Computed values

1. Si DB backed by three O atoms near the Si₀.₇₅Ge₀.₂₅(110)/SiO₂ interface, Si₀.₇₅Ge₀.₂₅ strained to Si, within non-crystalline SiO₂, 4.3 Å from interface no. 2: TASK (remark: one site in one model; shallow levels aren't counted) equilibrium defect charge state across the full band gap of Si₀.₇₅Ge₀.₂₅ 0.00 e
2. Si dangling bond (backed by two Ge and one O) with As in place of the Si near the interface of HfO2/SiO2 on Si0.75Ge0.25(001) strained to Si, Si₀.₇₅Ge₀.₂₅ side of interface 4, the lower (001) face of Si₀.₇₅Ge₀.₂₅ against SiO₂, 0.4 Å in: DFT-HSE06 (remark: one site in one model; shallow levels aren't counted) equilibrium defect charge state across the full band gap of Si₀.₇₅Ge₀.₂₅ 0.00 e